First-principles data

[r2SCAN+U] monoclinic GdVO₃ (No. 7): nearest neighbours (V–O) = 1.90 Å, nearest neighbours (Gd–O) = 2.32 Å